First-principles data

At the r²SCAN level, MnFe3Ni3Co (space group Pmm2) (at 3 GPa) shows a cell volume per atom of 11.4 Å³/atom.